| formula | symmetry | case | measured | theory | remark | result |
|---|---|---|---|---|---|---|
| trigonal ordered Ta$_{0.5}$Nb$_{0.5}$S | P-31m, trigonal | - | - | HSE06 | - | density of states N(E) averaged over approximately E$_F$ ± 0.4 eV 0.480 states/eV per atom; highest Gamma-point phonon wavenumber of the calculated cell 392.1 cm^-1; formation energy referenced to the P63/mmc phases of NbS and TaS -4.232 meV atom⁻¹ |
| K2ScSbTe3S | Pm | -2.4% uniaxial strain along [001] | - | HSEsol | - | theoretical bandgap 1.87 eV |
| monoclinic HfAg$_3$F$_7$ | Cm, monoclinic | - | - | r2SCAN+D3(BJ)+SOC | - | effective mass of electrons 0.65 m₀ |
| tetragonal Zr$_6$CN$_5$ | P4/mmm, tetragonal | - | - | r2SCAN+rVV10 | - | theoretical bandgap 0.00 eV |
| monoclinic Zn$_5$MgSSe$_5$ | Pm, monoclinic | - | - | PBEsol | - | lowest zone-center optical phonon frequency (negative if imaginary) 46.59 cm^-1; mean electronic dielectric constant ε$_∞$ 6.729; orientationally averaged refractive index in the long-wavelength limit 2.594 |
| orthorhombic CuScBaTe$_3$ | Cmcm, orthorhombic | - | - | HSE06 | - | theoretical bandgap 0.93 eV |
| Cu6GaGe | P-6m2 | - | - | HSE06 | - | theoretical bandgap 0.00 eV |
| Cu2ZnGeTe2Se2 | P1 | - | - | LDA | doubtful: it includes the strain energy of another functional's geometry | formation energy referenced to the I-4 phases of Cu$_2$ZnGeTe$_4$ and Cu$_2$ZnGeSe$_4$ 11.77 meV atom⁻¹ |
| Si3Ge | C2/m | - | - | r²SCAN | - | theoretical bandgap 0.48 eV |
| orthorhombic GaBNAs | Amm2, orthorhombic | - | - | vdW-DF | - | directional harmonic mean hole mass ⟨1/m$_h$*⟩⁻¹ 0.314 m₀ |
| TiW2 | Fd-3m | - | - | BLYP | - | density of states N(E) averaged over approximately E$_F$ ± 0.2 eV 0.529 states/eV per atom |
| monoclinic Y$_2$LuLaO$_6$ | Pm, monoclinic | - | - | r2SCAN0 | doubtful: it includes the strain energy of another functional's geometry | formation energy referenced to the P2/m phases of LaYO$_3$ and LuYO$_3$ 4.732 meV atom⁻¹ |
| monoclinic ordered LaSn$_{0.25}$Ge$_{0.75}$ | Cm, monoclinic | -3% biaxial strain in the (010) plane | - | PET-OMat-S (machine-learned potential) | - | V/N 27.6 Å^3/atom |
| tetragonal TiGaO | P4/nmm, tetragonal | - | - | OFR2 | - | V/N 13.8 Å^3/atom |
| zinc blende cadmium telluride | - | +1% uniaxial strain along [111], other dimensions held | unstrained CdTe (F-43m): band gap = 1.45 eV (298 K) | DD-RSH-CAM | - | theoretical minimum direct energy gap 1.498 eV |
| cubic AlCuIr$_2$ | Fm-3m, cubic | - | - | OFR2 | - | E$_{form}$ -0.37 eV per atom |
| orthorhombic Zn$_2$CuMg | Cmmm, orthorhombic | on the lattice of MgAgZn2 | - | r²SCAN | - | density of states N(E) averaged over approximately E$_F$ ± 0.2 eV 0.289 states/eV per atom; mean magnitude of the group velocity on the Fermi surface 10.72 10⁵ m/s; Drude ħω_p (rms average over x, y and z) 8.445 eV; direction-averaged ρλ 8.617 10⁻¹⁶ Ω m² |
| orthorhombic La$_2$SeSF$_2$ | Imm2, orthorhombic | - | - | vdW-DF2 | - | formation energy referenced to the P-6m2 phases of LaSF and LaSeF 7.111 meV atom⁻¹ |
| tetragonal Al$_2$InN$_3$ | I-4m2, tetragonal | - | - | PBEsol | without LO-TO splitting | top zone-centre optical mode 714 cm^-1 |
| orthorhombic PtMo$_2$Ti | Ama2, orthorhombic | - | - | r²SCAN | - | density of states N(E) averaged over approximately E$_F$ ± 0.2 eV 0.915 states/eV per atom |
| trigonal ordered ZnS$_{0.5}$Te$_{0.5}$ | P3m1, trigonal | - | - | PBEsol | without LO-TO splitting | top zone-centre optical mode 323 cm^-1 |
| tetragonal Sr$_2$TeH$_2$ | I4/mmm, tetragonal | - | - | PBEsol | - | lowest zone-center optical phonon frequency (negative if imaginary) 89.78 cm^-1 |
| tetragonal B$_2$CSe | I-42d, tetragonal | at 5 GPa | - | SCAN0 | - | theoretical bandgap 2.42 eV |
| tetragonal CoAgCuBr$_4$ | I-4, tetragonal | +3% uniaxial strain along [110], other dimensions held | - | PBEsol+DMFT | - | max. long-lived d moment (PM state) 2.902 Bohr magnetons; largest instantaneous d-shell moment m$_{inst}$ 2.922 Bohr magnetons |
| RbCl2F | P4/mmm | +1% uniaxial strain along [100] | - | BEEF-vdW | without LO-TO splitting | top zone-centre optical mode 421 cm^-1 |
| hexagonal CdLiSb | P6$_3$mc, hexagonal | - | - | r²SCAN | - | E$_{form}$ -0.44 eV per atom |
| 3R-silver aluminate | - | -1.5% biaxial strain in the (10-10) plane | - | evGW0@PBEsol | - | theoretical minimum direct energy gap 3.628 eV |
| TiNbWAl | P4mm | at 7.5 GPa | - | PET-MAD-S 1.6 (machine-learned potential) | without LO-TO splitting | top zone-centre optical mode 328 cm^-1 |
| trigonal Zn$_3$HgMg$_2$Te$_6$ | P3m1, trigonal | - | - | PET-OMat-S (machine-learned potential) | - | compression modulus 37 GPa |
| rhombohedral ordered Cd$_{0.6}$Mg$_{0.4}$Se | R3m, rhombohedral | +3.6% shear strain between [1-100] and [11-20] | - | HSE06 | - | theoretical minimum direct energy gap 1.854 eV; total energy per atom referenced to zero strain 2.189 meV atom⁻¹; shear stress component 0.697 GPa |
| rhombohedral Au$_2$PtBa$_3$As$_3$ | R32, rhombohedral | - | - | PET-MAD-S 1.6 (machine-learned potential) | - | compression modulus 56 GPa |
| tetragonal AlZrSe | P4/nmm, tetragonal | - | - | HSE06 | - | V/N 19.6 Å^3/atom |